DFT results

compound; symmetry; case; functional; remark; result
anatase TiO2 supercell of 8 formula units with 1 Lu substituting for Ti and 1 F for O; -; lowest arrangement found, stress-free, space group Cmm2, the ideal anatase cell's axes a ≤ b; GGA-PBEsol; "not checked against measurements; the cell is polar, so this may be a frozen ferroelectric's response; includes local shifts around the defects"; formal-charge ionic polarization 4.6 μC/cm²
atomic O on Cp-precovered Ru(0001) (1.9 Cp/nm²); -; slab area 1.59 × 10⁻¹⁴ cm² per cell; r2SCAN+rVV10//rev-vdW-DF2; "the same calculation in rev-vdW-DF2 missed its lab check on clean surfaces; the clean surface's cell may differ in width"; adsorption energy penalty vs. the clean surface (positive = weaker binding) 0.08 eV
H abstraction from adsorbed SiH2OC(CF3)(CHC(CF3)(O)), giving SiHOC(CF3)(CHC(CF3)(O))* + H*, on Ir(111); -; -; harmonic transition-state theory on rev-vdW-DF2; "this method missed its lab check on barriers; no saddle was found on the path"; log10 of the reverse rate constant in s⁻¹ at 300 °C, per site at unit coverages 4.5
dissociation of adsorbed CH3CCHC(CH3)O into adsorbed CH3CCHCCH3 and O on the Al/Ni-terminated NiAl(110) surface; -; -; rev-vdW-DF2; -; "breaking C-O bond distance at the TS 1.98 Å; modulus of the imaginary harmonic frequency of the transition structure on a rigid slab 343 1/cm; net Bader charge on the adsorbate in the activated complex -2.38 e; ΔZPE‡ (forward) -0.05 eV"
methylated a-SiO2 (SiOCH model) with 2.8 Si-CH3 and 1.4 OH per nm²; -; reaction O-H* + HfCp(OMe)3 → O-Hf(C5H5)(OMe)2* + MeOH (HfCp(OMe)3 = (cyclopentadienyl)trimethoxohafnium), at a gas pressure of 10 Pa, in a 1.45 nm² simulation cell; transition-state theory on rev-vdW-DF2//r2SCAN+rVV10; "this method missed its lab check on sticking probabilities; one patch of a glass that a learned potential made; the slab may have a lower form"; "log10 of net reaction events per site per second at 150 °C, disregarding competing reactions 3.4; log10 of net reaction events per site per second at 250 °C, disregarding competing reactions 1.9; log10 of net reaction events per site per second at 350 °C, disregarding competing reactions 0.9; log10 of net reaction events per site per second at 450 °C, disregarding competing reactions 0.1"
CH3CH2CH2CH adsorbed on Si-terminated Mo3Si(110); -; -; rev-vdW-DF2; -; "net Bader charge of the adsorbate -0.91 e; work function change upon adsorption at one adsorbate per 1.35 nm² -0.10 eV; highest-frequency harmonic mode of the adsorbate 3004 1/cm"
hexagonal La2O3; P-3m1; interstitial B; r2SCAN with HSE06 band edges; "a lower state may be missing; a further charge may be stable"; "q_max (stable charge states) 3 e; lowest stable charge state -3 e"
clean amorphous InGaZnO4 surface; -; "Zn atom (in CH3Zn; bonded to C, and to 2 O of the surface) of reacted ZnMe2 (split into CH3Zn (on O) and CH3 (on In)), areal coverage of 0.86 per square nanometer"; HSE06 ΔSCF on r2SCAN+rVV10 geometries; "its lab check passed, but had no case like this; one small patch, and a learned potential made the glass; other products may be lower"; Zn 2p3/2 BE shift from the substrate signal 0.08 eV